Simulation summary

| formula | symmetry | theory | remark | mean distance from the Mn site to its 6 nearest neighbours [Å] |
|---|---|---|---|---|
| MnGe3SSe3 | Cm | DFT-PBEsol | not the ground state | 2.660 |